DFT results

Compound & Symmetry & Case & Functional & Remark & Result \\
\hline
Zr$_{3}$Al & #221 & Zr interstitial (Zr$_{i}$) & r2SCAN + defect scattering theory & not checked against measurements; a host atom left its site as it relaxed & dρ_0/dc (c → 0) 63.3 μΩ cm per at.% \\
amorphous InGaZnO$_{4}$ with 6.9 OH groups/nm² & - & Al atom (in C3H8AlO2; bonded to 2 O, and to 2 O of the surface) of the adsorbed product of the step O-AlMe(OiPr)* + H2O → O-Al(OH)(OiPr)* + CH4 (earlier: AlMe2(OiPr) monomer binds at O-H and loses Me as CH4), coverage 0.86 per nm² & r2SCAN+rVV10 & one small patch, and a learned potential made the glass; the surface is metastable, as it has a lower form; the product may have lower forms & d$_{min}$(Al–O) 1.70 angstrom; longest Al–O bond length 1.84 angstrom; shortest Al–O bond length to the surface 1.75 angstrom; maximum Al–O bond distance to the substrate 1.78 angstrom; height h above the top non-H atom of the adsorbate-free slab 0.6 angstrom \\
aqueous conversion of [TaF2(OH)4]⁻ (octahedral, singlet) to [TaOF2(OH)2(H2O)]⁻ (octahedral, singlet) & - & balanced by liquid water & r2SCAN-D4/SMD//B3LYP-D4 with no outer waters & not checked against measurements & Gibbs energy change under standard-state conditions at 25 °C 0.4 kJ/mol \\
RhAl & #221 & V_Al–F complex, F next to 8 Rh and 6 Al, including the vacancy's formation, F taken from F2 gas, removed Al referred to the pure element & RPBE on rescaled r2SCAN geometries & not checked against measurements & energy of solution ΔE$_{sol}$ (ZPE not included) 1.43 eV; impurity solution energy after r2SCAN zero-point correction 1.42 eV \\
6.25 cat% La-doped polar orthorhombic ZrO$_{2}$ (Pca21) with charge-compensating vacancies on 1.56% of the oxygen sites and dopants sequentially filling neighboring cation layers perpendicular to the c axis & - & stress-free, Zr30La2O63 cell & LDA & - & mean static relative permittivity at constant strain 26.1; ε$_{11}$^S (static, a = long axis) 23.1; static relative permittivity ε$_{r}$ along the b axis at constant strain 26.9; static dielectric constant along the polar c axis at fixed strain 28.2 \\
isolated slab with 5 metal-atom layers built from bulk P21/c Hf$_{0.5}$Zr$_{0.5}$O$_{2}$ in the ($\bar{1}$11) orientation & - & Hf and Zr in alternate planes, 1×2 cell, bare & r2SCAN+rVV10 & the same calculation in HSE06 missed its lab check; the k-mesh can miss a band edge & depth of the bulk valence band maximum below the average of the two surface vacuum levels 7.21 eV \\
Si(110) surface with H termination & - & reaction PH3(g) + H* → PH2* + H2(g) (exchange with a surface group; the two bonds swap partners) at a surface Si atom, 1.25 nm² cell & ωB97M-V//r2SCAN+rVV10 with a CCSD(T) cluster correction & not checked against measurements & forward reaction barrier from the adsorbed state 2.58 eV; ΔE$_{TS}$ with reactants at infinite separation as reference 2.41 eV; E$_{b}$,rev referenced to the adsorbed products 2.59 eV; E$_{a}$,overall incl. desorption (largest energy increase from any state to a later one) 2.58 eV \\
wurtzite AlN doped with 8.33% In on the cation sites & - & stress-free, one quasi-random Al44In4N48 cell, lowest unconstrained path found for polarization reversal in 48 formula units & PBEsol & not checked against measurements & switching barrier E$_{b}$ 90.8 meV per formula unit \\
cleavage of the RhBr$_{2}$–Cl bond in gas-phase RhClBr$_{2}$ & - & - & B2GP-PLYP-D3(BJ)//ωB97X-D3(BJ) & not checked against measurements; a ground state's spin is unsure & bond dissociation energy (BDE) at 0 K 2.50 eV \\
gaseous AsO⁻ & - & triplet, anion of: arsenic monoxide & ωB97M-V//ωB97X-D3(BJ) & the singlet is spin-contaminated, so the true gap is probably about twice this & triplet-to-singlet electronic energy change 0.24 eV \\
the Al adatom on Al-terminated L12 Al3Sc(210) & - & ideal cut, lowest-energy termination & r2SCAN & not checked against measurements; this ideal face wouldn't be stable in equilibrium & ν$_{0}$ across [001] from the Vineyard formula 32 THz; magnitude of the imaginary frequency at the saddle point, across [001] 3.3 THz \\
amorphous SiO$_{2}$ with 4.1 OH/nm² & - & full inhibitor layer of 1,2,4-triazole (bound by triazole + OH* → C2H2N3* + H2O), 1.45 nm² cell, 3.4 molecules per nm² & ωB97M-V//r2SCAN+rVV10 & r2SCAN+rVV10 missed its lab check on layers' densities and losses; one patch of a glass that a learned potential made; the full layer is unfavourable at 200 °C and 100 Pa; the slab has a lower form; this layer may not form & mean ΔE$_{rxn}$ per molecule 0.41 eV; reaction energy of putting back the most weakly held molecule 0.57 eV \\
gas-phase dissociative ionization e⁻ + Ru(acac)(CO) → Ru(acac) + CO⁺ + 2 e⁻ & - & acac: acetylacetonato & B2GP-PLYP-D3(BJ)//ωB97X-D3(BJ) & not checked against measurements; a ground state's spin is unsure & reaction threshold energy from thermochemistry at 0 K 16.71 eV \\
diamond-cubic Ge & Fd-3m & Sn on Ge's site next to interstitial H, net spin 1 μB at charge 0 and 0 μB at charge -1 & DD-r2SCAN & one charge is never the lowest (negative U); from an extrapolated curve; such barriers missed their lab check, and real ones can be far lower & classical e⁻ capture barrier (CCD curve crossing, q$_{initial}$ = 0) 0.35 eV; classical h⁺ capture barrier (CCD curve crossing, q$_{initial}$ = -1) 0.07 eV \\
Ga dangling-bond centre with two As and one O neighbours near the interface of Al$_{2}$O$_{3}$ and cation-terminated In$_{0.5}$Ga$_{0.5}$As(001) & - & 0.5 Å into the In0.5Ga0.5As from interface 2, the lower cation-terminated (001) face of In0.5Ga0.5As against Al2O3, total charge 0, reaction: Ga• + H2 → Ga-H + H & r2SCAN+rVV10 & one path at one site in one model; the released atom ends up bonded, not free; the end is hardly a minimum; not checked against measurements & E$_{FS}$ − E(DB⁰) − E(H$_{2}$, gas) 0.86 eV \\
amorphous In-Ga-O with In:Ga = 3:1 & - & O atom (bonded to 3 In and 1 Ga; 2.64 Å from the defect) at an O vacancy (charge +2; the missing O was bonded to 1 In and 2 Ga; nearest metals Ga at 2.1 Å, In at 2.3 Å, Ga at 2.8 Å, In at 3.4 Å and Ga at 3.4 Å) & LAK on r2SCAN geometries & such values missed their lab check; a learned potential made the glass; includes a lasting rearrangement of the glass & ¹⁷O C_Q 2.71 MHz \\
amorphous In-Zn-O with In:Zn = 1:2 & - & O atom (bonded to 2 In and 2 Zn at 1.95 to 2.60 Å), defect-free, quenched sample 1 & r2SCAN & such values missed their lab check; a learned potential made the glass & ¹⁷O C_Q -1.67 MHz; η (EFG) 0.85 \\
ligand dissociation on Al/Co-terminated CoAl(110) (*Co(cyclo[CCHCHCHCH])(CO)$_{2}$ → *Co(CO)$_{2}$ + *cyclo[CCHCHCHCH]) & - & - & rev-vdW-DF2 & this method puts whole depositions too far uphill & energy of reaction with all species adsorbed separately 0.66 eV \\
the gas-phase dissociation TaCl4(acac) → TaCl4 + acac & - & acac: acetylacetonato & r2SCAN-D4//ωB97X-D3(BJ) & not checked against measurements & bond dissociation energy (BDE) at 0 K 4.40 eV \\
one Sr atom on free-standing monolayer graphene with a V2 defect singly H-terminated at all 4 rim sites & - & - & rev-vdW-DF2 on r2SCAN+rVV10 geometries & not checked against measurements & barrier to cross the sheet from its landing position 3.28 eV; E$_{b}$ for penetration through the sheet, from the most stable site 3.29 eV \\
the gas-phase dissociative electron attachment e⁻ + CoCl(NH2) → CoCl⁻ + NH2 & - & - & PBE0-D3(BJ)//ωB97X-D3(BJ) & not checked against measurements & reaction threshold energy from thermochemistry at 0 K 1.92 eV \\
aqueous Ga–As oxidation reaction between H$_{2}$O$_{2}$ and the Ga(OH)$_{2}$(H$_{2}$O)–AsH$_{2}$ molecular cluster model of GaAs & - & 2 further explicit waters, etchant at 1 mol/L, multistep oxidation & PBE0-D3(BJ)/SMD//B3LYP-D4 & this method missed its lab check; B3LYP-D4 and ωB97M-V disagree, so the saddle may be misplaced; the metal has fewer neighbors than in many solids, so may react far more easily than its film; the metal may hold too few waters; ωB97M-V's barriers on metals are below measured ones & largest free energy barrier at 25 °C measured from the reactants or any preceding minimum 88.2 kJ/mol; log₁₀(k$_{TST}$/s⁻¹) per bond (25 °C, [etchant] = 1 M) -2.7 \\
single oxygen atom substituted into the tungsten lattice 4.6 Å beneath the (100) face & - & O relaxes off the site & BEEF-vdW on rescaled rev-vdW-DF2 geometries & the same calculation in rev-vdW-DF2 missed its lab check on pure metals & ΔE for host + H$_{2}$O(g) → host with O replacing one W + H$_{2}$(g) + W(s) 3.67 eV \\
CCCC_ad → 2 C2_ad on Rh(111) & - & - & non-spin-polarized r2SCAN+rVV10//rev-vdW-DF2 & the same calculation in rev-vdW-DF2 missed its lab check; these minima needn't be the lowest & activation barrier of the forward step, referenced to the local minimum just before the saddle point 1.588 eV; reverse barrier height measured from the first local minimum past the saddle point 1.480 eV \\
SiCl3OH adsorbed on Mo/Si-terminated tetragonal MoSi2(110) & - & - & optB88-vdW//rev-vdW-DF2 & the same calculation in rev-vdW-DF2 missed its lab check on binding energies & ΔG of adsorption at 200 °C and a pressure of 10 Pa, harmonic adsorbate model -0.46 eV; ΔG of adsorption at 300 °C and a pressure of 10 Pa, harmonic adsorbate model -0.20 eV; ΔG of adsorption at 400 °C and a pressure of 10 Pa, harmonic adsorbate model 0.05 eV \\
gas-phase protolysis Mo(CH2CHCH2)Cp(CO)2 + HCOOH → Mo(CH2CHCH2)(HCOO)(CO)2 + CpH & - & - & r2SCAN-D4//ωB97X-D3(BJ) & the same calculation in ωB97M-V missed its lab check on activation energies; part of the path wasn't followed, so the barrier may be higher & activation enthalpy ΔH‡ at 298 K for the singlet pathway from isolated reactants 117.2 kJ/mol \\
o-HfO$_{2}$ (Pca2₁, polar) & - & (001) film at +3% biaxial strain, uniform polarization reversal with the polar and spacer layers swapping roles & HSE06 on r2SCAN+rVV10 geometries & not checked against measurements; may be too low, as this method's own top may lie elsewhere & switching barrier E$_{b}$ 24.3 meV per formula unit \\
amorphous In-Ga-Zn-O (In:Ga:Zn = 1:3:2) & - & O atom (bonded to 1 In and 2 Ga; 2.88 Å from the defect) at an O vacancy (charge +2; the missing O was bonded to 1 In, 1 Ga and 1 Zn; nearest metals Zn at 1.7 Å, Ga at 2.0 Å, In at 2.3 Å, Ga at 2.6 Å and Ga at 2.8 Å) & LAK on r2SCAN geometries & such values missed their lab check; a learned potential made the glass & ¹⁷O C_Q 4.10 MHz \\
interstitial H near the interface of amorphous HfO2 on amorphous Al2O3 & - & 0.3 Å into the amorphous Al2O3 from interface 2, bonded to 1 O at charge +1, bonded to 2 Hf at charge -1 & r2SCAN & one site in one model; not converged with the cell's size; its depth differs with its charge; the same calculation in HSE06 missed its lab check & effective U for charge state 0 -3.52 eV \\
gas-phase ion-pair formation e⁻ + Rh(C5Me5)(cod) → Rh(cod)⁺ + C5Me5⁻ + e⁻ & - & cod: 1,5-cyclooctadiene & B2GP-PLYP-D3(BJ)//ωB97X-D3(BJ) & not checked against measurements & reaction threshold energy from thermochemistry at 0 K 9.09 eV \\
Cu & #225 & interstitial N atom (N$_{i}$), under 1 bar each of NH3 and H2, if no compound forms & r2SCAN+rVV10 on rescaled r2SCAN geometries & the same calculation in r2SCAN missed its lab check on heats of solution & log10 of the equilibrium concentration of dissolved N in atoms per host atom at 100 °C -33.5; log10 of the equilibrium concentration of dissolved N in atoms per host atom at 400 °C -18.0; log10 of the equilibrium concentration of dissolved N in atoms per host atom at 800 °C -10.6 \\
exit-channel complex of the gas-phase WOF$_{4}$ + SiH$_{4}$ → WO(SiH$_{3}$)F$_{3}$ + HF silylation & - & singlet & ωB97X-D3(BJ) & - & W–F separation for the bond that undergoes scission in the reaction 2.57 angstrom; W-F MBO (bond broken on reaction) 0.18; H–Si separation for the bond that undergoes scission in the reaction 4.03 angstrom; H-Si MBO (bond broken on reaction) 0.00; r(W–Si) for the bond made in the reaction 2.58 angstrom; Mayer bond order of the W–Si bond formed in the reaction 0.94 \\